When hexagonal YbEuSi4N7 (space group P63mc) is calculated with r2SCAN meta-GGA, the magnetic moment per atom is 0.00 μB/atom.
When hexagonal Bi3Ca5 (space group P63/mcm) is calculated with r2SCAN+rVV10, the magnetic moment per atom is 0.12 μB/atom.
When monoclinic Y6CN2 (space group C2/m) is calculated with r2SCAN+rVV10, the magnetic moment per atom is 0.00 μB/atom.
When monoclinic Cu2NaCs2Cl6 (space group C2/m) is calculated with r2SCAN+rVV10, the magnetic moment per atom is 0.09 μB/atom.
When NaGdCl4 (space group P-1) is calculated with r2SCAN+rVV10, the magnetic moment per atom is 0.00 μB/atom.
When Na2Mn2OSe2 (space group I4/mmm) is calculated with r2SCAN meta-GGA, the magnetic moment per atom is 0.00 μB/atom.
As measured, Ni2Np (Fd-3m) has a saturation moment per atom of 0.367 μB (Laves phase, polycrystal, 5 K, extrapolated to saturation). We ran r2SCAN meta-GGA on cubic Laves phase Ni2Np and found that its magnetic moment per atom is 0.00 μB/atom.
We ran r2SCAN+rVV10 on CsPu2Cl8 (space group P4/mmm) and found that its magnetic moment per atom is 0.82 μB/atom.
We ran r2SCAN meta-GGA on CaLa4Y15 (space group P4/mmm) and found that its magnetic moment per atom is 0.00 μB/atom.
When tetragonal Be2Eu2SiO7 (space group P-421m) is calculated with r2SCAN meta-GGA, the magnetic moment per atom is 1.00 μB/atom.
When orthorhombic Cr2YSrO8 (space group F222) is calculated with r2SCAN+U, the magnetic moment per atom is 0.08 μB/atom.
We ran r2SCAN+U on monoclinic UFr3Cl6 (space group P21/c) and found that its magnetic moment per atom is 0.30 μB/atom.
When tetragonal Zn2Ru2CaB (space group P4/mmm) is calculated with r2SCAN meta-GGA, the magnetic moment per atom is 0.06 μB/atom.
We ran r2SCAN+rVV10 on Rb2Ce2ZrSe6 (space group C2/m) and found that its magnetic moment per atom is 0.00 μB/atom.
When Ba12SrCa3Ru8O36 (space group P-3m1) is calculated with r2SCAN meta-GGA, the magnetic moment per atom is 0.00 μB/atom.
We ran r2SCAN meta-GGA on TiVMn (space group Amm2) and found that its magnetic moment per atom is 0.22 μB/atom.